Computed values

compound; system; functional; calculated band gap at Γ for a periodic sheet of 72 atoms [eV]
one Si atom on a free-standing h-BN monolayer with a single-hexagon pore (six atoms removed), each of the 6 pore-edge atoms saturated by one H; at the landing position; HSE06-D3(BJ) on r2SCAN+rVV10 geometries; 3.04